Computed values

Calculations on a free-standing 2D crystal of Mo₂WS₃Te₃ with DFT (r2SCAN) (remark: doubtful: it includes the strain energy of another functional's geometry) yield an energy of formation of -0.50 eV per atom. Calculations on triclinic SnPbGe₂Se₂S₂ in P1, No. 1 with SevenNet-0 (machine-learned potential) yield an energy of formation of -0.35 eV per atom.